Computed values

| Compound | Symmetry | Theory | Result |
|---|---|---|---|
| monoclinic Pb6BiSb2I3 | C2/m | r²SCAN+rVV10 | D(EF) with spin-orbit interaction 0.05 per eV per atom |
| tetragonal SrMg2IrGa | P4/mmm | r²SCAN | D(EF) with spin-orbit interaction 0.31 per eV per atom |
| tetragonal Y2Au4ZnGa3 | P-4m2 | r²SCAN | D(EF) with spin-orbit interaction 0.43 per eV per atom |
| orthorhombic Ta2Nb5Cr | Pbam | r²SCAN | D(EF) with spin-orbit interaction 0.97 per eV per atom; spin-orbit-corrected cohesive energy E_coh 6.23 eV atom⁻¹ |
| orthorhombic Ca2Pt2In | Immm | r²SCAN | D(EF) with spin-orbit interaction 0.43 per eV per atom |
| Hf2V3Ru | P63/mmc | r²SCAN | D(EF) with spin-orbit interaction 0.63 per eV per atom; spin-orbit-corrected cohesive energy E_coh 5.67 eV atom⁻¹ |
| Y7PtS5 | Cmcm | r²SCAN | D(EF) with spin-orbit interaction 0.44 per eV per atom; spin-orbit-corrected cohesive energy E_coh 5.70 eV atom⁻¹ |
| monoclinic NiPt6Si2 | C2/m | r²SCAN | D(EF) with spin-orbit interaction 0.46 per eV per atom; spin-orbit-corrected cohesive energy E_coh 5.41 eV atom⁻¹ |
| tetragonal Zr2IrGa2 | P4/mbm | r²SCAN | D(EF) with spin-orbit interaction 0.55 per eV per atom |
| Y3PtO | Cmcm | r²SCAN | D(EF) with spin-orbit interaction 0.64 per eV per atom; spin-orbit-corrected cohesive energy E_coh 5.87 eV atom⁻¹ |
| monoclinic Zr4Ir3Pd | Pm | r²SCAN | D(EF) with spin-orbit interaction 0.74 per eV per atom |
| orthorhombic La4GaSbN | Cmcm | r²SCAN+rVV10 | D(EF) with spin-orbit interaction 0.71 per eV per atom |
| Sr5Pt4 | Pnma | r²SCAN | D(EF) with spin-orbit interaction 0.25 per eV per atom |
| Li2SbSe3 | C2/m | r²SCAN | D(EF) with spin-orbit interaction 0.28 per eV per atom |
| tetragonal LaMg2Sn2 | I4/mmm | r²SCAN | D(EF) with spin-orbit interaction 0.47 per eV per atom |
| tetragonal La2MnNi3Sb4 | P-4m2 | r²SCAN | D(EF) with spin-orbit interaction 0.35 per eV per atom |